Calculated properties

Formula  System  Method  Remark  Thermodynamic energy threshold E_thr at 0 K [eV]
gas-phase ion-pair dissociation e⁻ + AlBr3(C2H4) → AlBr2(C2H4)⁺ + Br⁻ + e⁻  -  r2SCAN-D4//ωB97X-D3(BJ)  not checked against measurements  7.43
H-loss channel forming PH(SiH3)⁻ in DEA to gaseous PH2(SiH3)  -  PBE0-D3(BJ)//ωB97X-D3(BJ)  not checked against measurements  1.56
gas-phase reaction e + SnCl3Br → SnCl3 + Br⁺ + 2e  -  CCSD(T)//ωB97X-D3(BJ)  not checked against measurements  14.73
gas-phase dissociative ionization e⁻ + AsH2(NEtMe) → AsH2 + NEtMe⁺ (rearranged) + 2 e⁻  -  ωB97M-V//ωB97X-D3(BJ)  not checked against measurements  7.40
Cl-loss channel forming MoSCl2⁻ in DEA to gaseous MoSCl3  -  CCSD(T)//ωB97X-D3(BJ)  not checked against measurements; some of this molecule's thresholds have a large triples correction  0.92
gas-phase dissociative ionization e⁻ + PH2(NHtBu) → PH(NHtBu)⁺ + H + 2 e⁻  -  ωB97M-V//ωB97X-D3(BJ)  not checked against measurements  9.76
gas-phase ion-pair formation e⁻ + SiF3(StBu) → SiF2(StBu)⁺ + F⁻ + e⁻  -  PBE0-D3(BJ)//ωB97X-D3(BJ)  not checked against measurements  10.57
gas-phase reaction e + RuF2Cl2 → RuFCl2 + F⁺ + 2e  -  CCSD(T)//ωB97X-D3(BJ)  not checked against measurements; some of this molecule's thresholds have a large triples correction; a ground state's spin is unsure  20.43
gas-phase dissociative electron attachment e⁻ + HfCp2 → HfCp + Cp⁻  -  r2SCAN-D4//ωB97X-D3(BJ)  not checked against measurements; a ground state's spin is unsure  2.96
gas-phase dissociative ionization e⁻ + Si(nPr)F2 → Si(nPr)F⁺ + F + 2 e⁻  -  r2SCAN-D4//ωB97X-D3(BJ)  not checked against measurements  13.44
gas-phase ion-pair dissociation e⁻ + MoOBr → MoBr⁺ + O⁻ + e⁻  -  ωB97M-V//ωB97X-D3(BJ)  not checked against measurements; unsure, as CCSD(T) disagrees  12.48
the gas-phase ion-pair formation e⁻ + ScHCl2 → ScCl2⁺ + H⁻ + e⁻  -  B2GP-PLYP-D3(BJ)//ωB97X-D3(BJ)  not checked against measurements  9.55
gas-phase dissociative electron attachment e⁻ + Hf(OtBu)3 → Hf(OtBu)2 + OtBu⁻  -  ωB97M-V//ωB97X-D3(BJ)  not checked against measurements  3.11
the gas-phase dissociative ionization e⁻ + V(O)H3 → VH3⁺ (rearranged) + O + 2 e⁻  -  PBE0-D3(BJ)//ωB97X-D3(BJ)  not checked against measurements  12.70
gas-phase CO⁺ formation via e⁻ + Co(CO)(NO)(N2) → Co(NO)(N2) + CO⁺ + 2e⁻  -  ωB97M-V//ωB97X-D3(BJ)  not checked against measurements; spin-contaminated  15.50
gas-phase OH⁺ formation via e⁻ + TiF3(OH) → TiF3 + OH⁺ + 2e⁻  -  PBE0-D3(BJ)//ωB97X-D3(BJ)  not checked against measurements  17.41
gas-phase dissociative ionization e⁻ + AlH(NEtMe2) → AlH⁺ + NEtMe2 + 2 e⁻  -  B2GP-PLYP-D3(BJ)//ωB97X-D3(BJ)  not checked against measurements  8.84
gas-phase dissociative electron attachment e⁻ + ZnCl(Me-amd) → ZnCl⁻ + Me-amd  Me-amd: N,N'-dimethylacetamidinato  r2SCAN-D4//ωB97X-D3(BJ)  not checked against measurements  1.46
gas-phase dissociative electron attachment e⁻ + AlMe2Cl → AlMeCl + CH3⁻  -  PBE0-D3(BJ)//ωB97X-D3(BJ)  not checked against measurements  3.47
gas-phase dissociative ionization e⁻ + TiCl2(OMe)2 → TiCl(OMe)2⁺ + Cl + 2 e⁻  -  ωB97M-V//ωB97X-D3(BJ)  not checked against measurements  11.49
Cl-loss channel forming ZrCl3⁻ in DEA to gaseous ZrCl4  -  r2SCAN-D4//ωB97X-D3(BJ)  not checked against measurements; a ground state's spin is unsure  3.66
gas-phase dissociative electron attachment e⁻ + TaCl3(OEt) → TaCl2(OEt) + Cl⁻  -  r2SCAN-D4//ωB97X-D3(BJ)  not checked against measurements  0.85
gas-phase dissociative electron attachment e⁻ + NtBu → (CH3)2CN + CH3⁻  parent molecule: tert-butylnitrene  PBE0-D3(BJ)//ωB97X-D3(BJ)  not checked against measurements  0.87
neutral pyridine loss from gaseous SiCl2(py) upon electron attachment to give SiCl2⁻  py: pyridine  r2SCAN-D4//ωB97X-D3(BJ)  not checked against measurements  -0.27